Calculated properties

Nb6MgPd3 [Amm2] by PET-OMat-S (machine-learned potential) -> formation energy per atom -0.2 eV atom⁻¹
Hf2SC MAX phase by PET-MAD-S 1.6 (machine-learned potential) -> formation energy per atom -1.5 eV atom⁻¹
HfCuSi2 [P4/nmm] by SevenNet-l3i5 (machine-learned potential) -> formation energy per atom -0.5 eV atom⁻¹
CdMgSeTe [R3m] by r2SCAN+rVV10 -> formation energy per atom -0.9 eV atom⁻¹
BaLa2Nb2O9 [I4/mmm] by HSE -> formation energy per atom -3.2 eV atom⁻¹
PbSnZnS3 [I4mm] by DFT-LDA (remark: doubtful: it includes the strain energy of another functional's geometry) -> formation energy per atom -0.5 eV atom⁻¹
Ga5P2AsSb2 [R3m] by r²SCAN -> formation energy per atom -0.3 eV atom⁻¹
AlVO4 [Cmcm] by DFT-LDA (remark: doubtful: it includes the strain energy of another functional's geometry) -> formation energy per atom -3.0 eV atom⁻¹